We ran r2SCAN+rVV10 on Tb2Cs3Te2BrCl4 (space group Pmmn) and found that its conduction-band density of states effective mass is 1.57 m₀, its hole density-of-states effective mass is 3.19 m₀, its closest approach in energy of the next band to the lowest conduction band in the vicinity of the CBM is 0.00 eV, its minimum directional electron effective mass is 0.34 m₀, its largest principal value of the conduction-band effective mass tensor is 47.73 m₀ and its splitting between the spin-up and spin-down conduction band minima is 0.00 eV.

We ran r²SCAN on the (130) surface of RbCuZrS3 (space group Cmcm) and found that its specific surface energy is 0.38 J m⁻².